Calculated properties

| Formula | Symmetry | System | Functional | γ$_{surf}$ [J m⁻²] |
|---|---|---|---|---|
| In$_{2}$MgS$_{2}$Se$_{2}$ | R-3m, No. 166 | (0001) face, top layer Se, then In | r²SCAN+rVV10 | 0.13 |
| Ca$_{3}$Cu$_{4}$Si$_{4}$ | Immm, No. 71 | (100) face, top layer Ca$_{3}$Cu$_{4}$Si$_{4}$, then Ca$_{3}$Cu$_{4}$Si$_{4}$ | r2SCAN meta-GGA | 1.31 |